Simulation summary

At the harmonic transition-state theory on r²SCAN+rVV10//rev-vdW-DF2 level, Ni(CH$_2$CHCH$_2$)* → Ni(CH$_2$CHCH)* + H* on Al/Ni-terminated NiAl(110) (remark: the same calculation in rev-vdW-DF2 missed its lab check on barriers) shows a log10 of the forward rate constant in s⁻¹ (200 °C) of 1.0, a log10 of the forward rate constant in s⁻¹ (300 °C) of 2.9, a log10 of the forward rate constant in s⁻¹ (400 °C) of 4.3 and a log10 of the backward rate constant in s⁻¹ (300 °C, per site at unit coverages) of 6.2.
At the harmonic transition-state theory on RPBE//rev-vdW-DF2 level, scission of surface-bound CHCCHCC into surface-bound CCHCC and CH on Ru(0001) shows a log10 of the forward rate constant in s⁻¹ (200 °C) of 0.7, a log10 of the forward rate constant in s⁻¹ (300 °C) of 2.9, a log10 of the forward rate constant in s⁻¹ (400 °C) of 4.5 and a log10 of the backward rate constant in s⁻¹ (300 °C, per site at unit coverages) of 3.1.
At the harmonic transition-state theory on RPBE//rev-vdW-DF2 level, CHCHCHCH* → CHCHCHC* + H* on the Si-terminated tetragonal MoSi$_2$(112) surface shows a log10 of the forward rate constant in s⁻¹ (200 °C) of 6.0, a log10 of the forward rate constant in s⁻¹ (300 °C) of 7.3, a log10 of the forward rate constant in s⁻¹ (400 °C) of 8.2 and a log10 of the backward rate constant in s⁻¹ (300 °C, per site at unit coverages) of 4.1.
According to harmonic transition-state theory on rev-vdW-DF2, the reaction BHF* → BF* + H* on Ir(211) (remark: this method missed its lab check on barriers; the saddle is mainly another motion than the bond's breaking) has a log10 of the forward rate constant in s⁻¹ (200 °C) of 12.5, a log10 of the forward rate constant in s⁻¹ (300 °C) of 12.5, a log10 of the forward rate constant in s⁻¹ (400 °C) of 12.6 and a log10 of the backward rate constant in s⁻¹ (300 °C, per site at unit coverages) of -0.8.
According to harmonic transition-state theory on rev-vdW-DF2, the reaction Rh(cod)(Cp)* + H* → Rh(cod)* + CpH* on Rh(211) (cod: 1,5-cyclooctadiene) (remark: this method missed its lab check on barriers; the saddle is only one stage's, and another may be higher; a lower path, on which other bonds change too, may exist; DFT didn't follow the whole path) has a log10 of the forward rate constant in s⁻¹ (200 °C, per site at unit coverages) of 2.0, a log10 of the forward rate constant in s⁻¹ (300 °C, per site at unit coverages) of 4.0, a log10 of the forward rate constant in s⁻¹ (400 °C, per site at unit coverages) of 5.3 and a log10 of the backward rate constant in s⁻¹ (300 °C, per site at unit coverages) of -6.8.
According to harmonic transition-state theory on rev-vdW-DF2, the surface step NH$_3$* + O* → NH$_2$* + OH* on the (111) face of molybdenum (remark: this method missed its lab check on barriers) has a log10 of the forward rate constant in s⁻¹ (200 °C, per site at unit coverages) of 10.2, a log10 of the forward rate constant in s⁻¹ (300 °C, per site at unit coverages) of 10.5, a log10 of the forward rate constant in s⁻¹ (400 °C, per site at unit coverages) of 10.7 and a log10 of the backward rate constant in s⁻¹ (300 °C, per site at unit coverages) of 10.2.
According to harmonic transition-state theory on RPBE//rev-vdW-DF2, the reaction Ru(acac)2(CO)* → Ru(acac)(CO)* + acac* on Al-terminated RuAl(100) (acac: acetylacetonate) (remark: no saddle was found on the path) has a log10 of the forward rate constant in s⁻¹ (200 °C) of 5.1, a log10 of the forward rate constant in s⁻¹ (300 °C) of 6.5, a log10 of the forward rate constant in s⁻¹ (400 °C) of 7.4 and a log10 of the backward rate constant in s⁻¹ (300 °C, per site at unit coverages) of 5.2.
At the harmonic transition-state theory on r²SCAN+rVV10//rev-vdW-DF2 level, H loss from adsorbed Mo(NH$_2$) to give Mo(NH)* and H* on β-Mo$_2$N(001) with Mo/N termination (remark: the same calculation in rev-vdW-DF2 missed its lab check on barriers) shows a log10 of the forward rate constant in s⁻¹ (200 °C) of 0.2, a log10 of the forward rate constant in s⁻¹ (300 °C) of 2.5 and a log10 of the forward rate constant in s⁻¹ (400 °C) of 4.1.
According to harmonic transition-state theory on optB88-vdW//rev-vdW-DF2, CCC(a) → C2(a) + C(a), CoAl(110), Al/Co termination (remark: the same calculation in rev-vdW-DF2 missed its lab check on barriers; the program warned about an electronic state) has a log10 of the forward rate constant in s⁻¹ (200 °C) of 0.0, a log10 of the forward rate constant in s⁻¹ (300 °C) of 2.2, a log10 of the forward rate constant in s⁻¹ (400 °C) of 3.8 and a log10 of the backward rate constant in s⁻¹ (300 °C, per site at unit coverages) of 2.7.
At the harmonic transition-state theory on optB88-vdW//rev-vdW-DF2 level, the detachment of one carbon atom from a C4* star to form CCC* and C* on CoSi$_2$(111) with Si termination (star-C4: three bare carbon atoms around a fourth) (remark: the same calculation in rev-vdW-DF2 missed its lab check on barriers; the surface itself rearranges) shows a log10 of the forward rate constant in s⁻¹ (200 °C) of 1.0, a log10 of the forward rate constant in s⁻¹ (300 °C) of 3.2 and a log10 of the forward rate constant in s⁻¹ (400 °C) of 4.7.
At the harmonic transition-state theory on rev-vdW-DF2 level, the reaction TiI4* + Al* → TiI3* + AlI* on Al-terminated γ-TiAl(110) (remark: this method missed its lab check on barriers; an adsorbed state has a lower form, perhaps behind a barrier; DFT didn't follow the whole path) shows a log10 of the forward rate constant in s⁻¹ (200 °C, per site at unit coverages) of 11.1, a log10 of the forward rate constant in s⁻¹ (300 °C, per site at unit coverages) of 11.2 and a log10 of the forward rate constant in s⁻¹ (400 °C, per site at unit coverages) of 11.3.
According to harmonic transition-state theory on rev-vdW-DF2, the reaction Nb(CH3)Cl* → Nb(CH3)* + Cl* on Si-terminated NbSi2(10-12) (remark: this method missed its lab check on barriers) has a log10 of the forward rate constant in s⁻¹ (200 °C) of 5.8, a log10 of the forward rate constant in s⁻¹ (300 °C) of 7.3, a log10 of the forward rate constant in s⁻¹ (400 °C) of 8.2 and a log10 of the backward rate constant in s⁻¹ (300 °C, per site at unit coverages) of 8.8.